Calculated properties

Mo<sub>3</sub>Si [Pm-3n], Sn diffusion by exchange with a vacancy, replacing molybdenum, with a molybdenum-site vacancy as its partner | DFT-r2SCAN | Bader charge on Sn in the most stable configuration 0.24 e | μ(Sn) in the lowest-energy state 0 μ_B | ΔV<sub>rel</sub> (ground state) -0.5 Å^3 | shortest Sn–Si interatomic distance in the most stable configuration 2.71 Å | shortest Sn–Mo interatomic distance in the most stable configuration 2.82 Å
hydroxylated monoclinic HfO<sub>2</sub>(001) with 7.6 bridging OH per nm², ordered monolayer of the aminosilane C10H17NSi (O-H* + R-SiMe2(NMe2) → O-SiMe2R* + HNMe2, R = phenyl), packing density 2.53 molecules/nm², 2 per supercell | rev-vdW-DF2 (remark: this kind of calculation missed its lab check; such tilts were far too large) | average tail tilt angle from the surface normal 43 deg
cubic In<sub>2</sub>O<sub>3</sub>, As-on-O substitution (As<sub>O</sub>), μ<sub>tot</sub>(q = +5) = 0 μB, μ<sub>tot</sub>(q = +4) = 1 μB, q = +5 in a metastable atomic configuration | DFT-HSE06 (remark: it has rearranged away from the named sites; one charge is never the lowest (negative U); an unsure charge correction; one vibration describes it poorly; from an extrapolated curve; such values missed their lab check) | Huang-Rhys parameter for charge state +4, from the relaxed geometry of charge state +5 62
clean GaAs(110) surface, N atom (bonded to H and 2 C, and to Ga of the surface) of intact adsorbed HNMe2, surface coverage 0.74 nm⁻² | HSE06 ΔSCF on r²SCAN+rVV10 geometries (remark: not checked against measurements) | core-level N 1s binding-energy shift relative to N bonded to H and 2 C in gaseous HNMe2 0.45 eV
single W adatom at a triangular-microfacet step edge (B step) on the (0001) face of Mg | transition-state theory on PBEsol with r²SCAN+rVV10's prefactor (remark: the same calculation in r2SCAN+rVV10 missed its lab check on barriers; the adatom is metastable, as it's lower once it enters or rearranges the surface; functionals disagree on its spin; the prefactor is assumed, and may be tenfold off; only a scale, as the barrier is under 3 kT) | k<sub>ex</sub>,down per path (T = 25 °C) 5.4e+11 s⁻¹ | k<sub>ex</sub>,down per path (T = 100 °C) 6.3e+11 s⁻¹ | k<sub>ex</sub>,down per path (T = 250 °C) 7.5e+11 s⁻¹ | k<sub>ex</sub>,down per path (T = 400 °C) 8.3e+11 s⁻¹
Mo on the Co site at the CSL interface between Si-terminated CoSi<sub>2</sub>(111) and β-Si<sub>3</sub>N<sub>4</sub>(0001), solute at the most open of the Co sites, 0.49 nm² of interface per solute, matching 4:1 surface unit cells, rotated 0°, Si<sub>3</sub>N<sub>4</sub> at -1.2% and -1.2% strain | DFT-r2SCAN (remark: not checked against measurements; an idealized interface, with no sites tried inside the Si3N4; depends on the coverage, as the cell is narrow) | segregation energy from its most stable form, off the lattice sites beside an empty Co site, in bulk CoSi2 (negative if bound) -1.30 eV
OSG network (SiCOH) of composition Si<sub>32</sub>C<sub>16</sub>O<sub>48</sub>H<sub>32</sub> whose bridging units are 25% CH<sub>2</sub>, reaction Si-C + CH3OH → Si-OCH3 + H-C of one molecule with one Si-C bond, post-reaction structure, single representative site, starting from Si-C length 1.88 Å, attacked Si coordination 2 O + 2 C, leaving C coordination 2 H + 2 Si, angles at C of 107, 108 and 118 deg to the bond | r²SCAN+rVV10 (remark: the glass is a bond-switching model) | net charge on the attacked Si by Bader partitioning 3.14 e | QTAIM charge of the leaving C atom -0.81 e | AIM charge on the oxygen atom from the reactant molecule -1.39 e | Bader charge of the transferred hydrogen 0.04 e
initially bare Mo(211), after adsorbing 12.4 S per nm², 0.97 nm² cell | r²SCAN+rVV10 (remark: a rebuilt layer, which a real surface needn't reach; r2SCAN+rVV10's magnetism here may be an artefact) | broken backbonds per supercell 8
H interstitial at Si<sub>3</sub>N<sub>4</sub>/polar Al<sub>0.25</sub>Ga<sub>0.75</sub>N interfaces, 5.7 Å deep in a-Si<sub>3</sub>N<sub>4</sub> from interface 2 with the (000-1) N face of Al<sub>0.25</sub>Ga<sub>0.75</sub>N, coordination 1 N (q = +1), 1 Si (q = -1) | TASK (remark: one site in one model; the defect moves or rebonds away from this site; its depth differs with its charge; the same calculation in HSE06 missed its lab check) | E<sub>t</sub> − E<sub>v</sub> (+1/-1), Al<sub>0.25</sub>Ga<sub>0.75</sub>N 2.25 eV
unsupported (111) nanosheet comprising 6 cationic layers of m-HfO<sub>2</sub> (P21/c), clean surfaces, 2 Gd substituting for Hf and 1 O vacancy per 49 Å² cell, dopants in the surface cation layer | r²SCAN on r²SCAN+rVV10 geometries (remark: not checked against measurements) | E<sub>sol</sub> vs. Gd<sub>2</sub>O<sub>3</sub> (bixbyite, consumed) and HfO<sub>2</sub> (monoclinic, released) -0.407 eV per Gd | ΔE<sub>vac</sub>(doped) − ΔE<sub>vac</sub>(undoped) with ΔE<sub>vac</sub> taken as dopant-side face minus far face -0.32 eV
amorphous In-Ga-Zn-O (In:Ga:Zn = 10:1:1), O atom (bonded to 3 In; 2.80 Å from the defect) at an O vacancy holding two H (charge 0; as two H on metals; the missing O was bonded to 2 Ga and 1 Zn; nearest metals Ga at 1.6 Å, Ga at 2.1 Å, Zn at 2.1 Å, Ga at 3.2 Å and In at 3.5 Å) | LAK on r²SCAN geometries (remark: such values missed their lab check; a learned potential made the glass; includes a lasting rearrangement of the glass) | C_Q (e²qQ/h) of ¹⁷O 2.52 MHz
hexagonal La<sub>2</sub>O<sub>3</sub>, C-on-La substitution (C<sub>La</sub>), μ<sub>tot</sub>(q = -2) = 1 μB, μ<sub>tot</sub>(q = -3) = 2 μB, q = -2 in a metastable atomic configuration | DD-r²SCAN (remark: one charge is never the lowest (negative U); the same atoms are lower as another defect) | ΔQ (-2/-3) 5.00 amu^½ Å | largest single-atom relaxation between charge states -2 and -3 0.67 Å
theta-Al<sub>2</sub>O<sub>3</sub> [C2/m], N-on-O substitution (N<sub>O</sub>), 3-fold Al-coordinated O site, mean distance 1.79 Å, total magnetic moment 1 μB for q = 0 and 0 μB for q = -1, metastable configuration for q = -1 | HSE06 + one-dimensional multiphonon theory (remark: depends on where the coupling is taken; such values missed their lab check badly, and real capture can be far faster) | direct multiphonon electron capture cross-section at 300 K, charge state 0 9e-22 cm² | direct multiphonon electron capture cross-section at 150 K, charge state 0 5.6e-22 cm² | direct multiphonon electron capture cross-section at 450 K, charge state 0 2.8e-21 cm² | electron capture coefficient C<sub>n</sub> at 300 K by direct multiphonon capture, initial charge state 0 1.7e-14 cm³/s | E<sub>a</sub> of the electron capture cross section around 300 K, defect initially in charge state 0 0.05 eV
SiO<sub>2</sub>-on-Si<sub>3</sub>N<sub>4</sub> structure, Si atom (bonded to 4 N at 1.66 to 1.85 Å; 2.8 Å from the defect's centre; 4.5 Å into the amorphous Si3N4 from the other interface) at a Si dangling bond (backed by three N) with Sb in place of the Si (charge +1; spin moment 1 μB; 6.7 Å into the amorphous Si3N4 from the interface) in a stack | r²SCAN ΔSCF on HSE06 geometries (remark: atoms' shifts narrowly missed their lab check; one small model of the interface; the mean of any spin-split line; the frozen core made Si's shifts 12% too large in test molecules) | change in the same atom's Si 2p binding energy on introducing the defect 0.33 eV
NiCl<sub>2</sub>(10-14), reaction Ni(acnac)2* → Ni vacancy + Ni(acnac)2(g) (acnac = 4-iminopent-2-en-2-olate) at a top Ni atom (originally bonded to 5 Cl), A = 1.44 nm² per surface cell | RPBE//r²SCAN+rVV10 (remark: not checked against measurements) | desorption energy of the etching product -1.01 eV
gaseous WCl3(NH2), name: amidotrichlorotungsten | G0W0@ωB97X-D3(BJ)//ωB97X-D3(BJ) (remark: not checked against measurements) | BE of occupied level 19 (levels counted from the highest, degeneracies grouped) 27.2 eV
polar orthorhombic (Pca21) HfO2 with Ti on 12.5% of the cation sites, (001) film at -2% biaxial strain, one quasi-random Hf28Ti4O64 cell, uniform polarization reversal with oxygen crossing the cation planes, through Pbcm | HSE06 on r²SCAN+rVV10 geometries (remark: not checked against measurements) | barrier height for polarization switching 135.8 meV per formula unit
P segregant at the coincidence interface between Ir(111) and β-Si<sub>3</sub>N<sub>4</sub>(0001), A = 1.60 nm² per solute, coincidence lattice of 25:3 surface meshes, azimuthal rotation 30°, Si<sub>3</sub>N<sub>4</sub> strained by 3.2% and 3.2% | DFT-r2SCAN (remark: this method missed its lab check; an idealized interface, with no sites tried inside the Si3N4; the fracture surfaces are metastable; includes a transfer of charge that parted faces wouldn't have) | Rice-Wang change in work of separation per solute atom, solute on the Si<sub>3</sub>N<sub>4</sub> fracture surface (negative if embrittling) 0.86 eV | areal change in work of separation caused by the solute (negative if embrittling), solute on the Si<sub>3</sub>N<sub>4</sub> fracture surface 0.09 J m-2
zinc-blende Si<sub>0.5</sub>Ge<sub>0.5</sub>, B-F pair (B<sub>Ge</sub>–F<sub>i</sub>), an ordered alloy, charge -1, spin 1/2, about Cs symmetry, nucleus: Ge with 1 F at 2.24 Å and 3 Si at 2.35 to 2.36 Å, with the most spin | r²SCAN on HSE06 geometries (remark: this charge is never the stable one; probably depends on the cell's size) | ∫(ρ↑ − ρ↓) dV over the atom's Voronoi cell 0.295 electrons
dried amorphous SiO2, with strained, exposed Si and 1.4 free OH per nm², surface Si atom (bonded to 4 O, and to N of the adsorbate; 1.5 Å below the adsorbate-free surface's top heavy atom) beside intact adsorbed (3-aminopropyl)triethoxysilane, coverage 0.69 per nm² | PBEsol ΔSCF on r²SCAN+rVV10 geometries (remark: its lab check passed, but had no case like this; one small patch, and a learned potential made the glass; the surface is metastable, as it has a lower form) | Si 2p3/2 binding energy (referenced to the vacuum level of the adsorbate-free surface, calibrated to one measured line) 108.88 eV | Si 2p3/2 CLS relative to the substrate component 0.31 eV
interfacial Pt at coincident Mo(110)/TiN(001), A = 0.84 nm² per solute, coincidence lattice of 12:10 surface meshes, azimuthal rotation 26.2°, TiN strained by -1.9% and -4.1% | DFT-r2SCAN (remark: not checked against measurements; an idealized interface, with no sites tried inside the TiN) | energy change on moving the solute from a substitutional site in bulk Mo to the most stable segregation site -1.19 eV
bare TiO<sub>2</sub>(110) in the rutile structure, ordered monolayer of the thiol C6HF5S (R-SH → RS* + H*, R = pentafluorophenyl, H* on a surface anion) | optB88-vdW on rev-vdW-DF2 geometries (remark: not checked against measurements; sensitive to the slab's thickness; a small difference, which magnifies errors; at one density or more, not every molecule is bonded to the surface; at one density or more, protons moved, so the layer isn't quite the equation's product) | ΔE per added molecule (2.61 → 3.49 molecules/nm², ΔE < 0 favorable) -1.1 eV
amorphous In-Ga-Zn-O (In:Ga:Zn = 2:1:3), In atom (bonded to 5 O; to 6 O without the defect; 2.58 Å from the defect) at an O vacancy (charge 0; the missing O was bonded to 3 In and 1 Zn; nearest metals In at 1.7 Å, Zn at 1.9 Å, In at 2.5 Å, In at 2.6 Å and In at 3.2 Å) | HSE06 on r²SCAN geometries (remark: such values missed their lab check, which had only other elements; a learned potential made the glass; includes a lasting rearrangement of the glass) | quadrupole coupling constant C_Q of ¹¹⁵In -182 MHz
baddeleyite (O<sub>2</sub>Zr), Hf-La pair (Hf<sub>Zr</sub>–La<sub>Zr</sub>), charge 0, spin 1/2, about C1 symmetry, nucleus: O with 3 Zr at 2.06 to 2.16 Å, 4.96 Å from the atom with the most spin | PBEsol on HSE06 geometries (remark: a lower, rearranged state exists) | isotropic hyperfine parameter a for ¹⁷O -1.23 MHz | anisotropic ¹⁷O hyperfine coupling constant b (A∥ = a + 2b) -3.73 MHz | ¹⁷O NQCC -0.56 MHz | ∫(ρ↑ − ρ↓) dV over the atom's Voronoi cell 0.023 electrons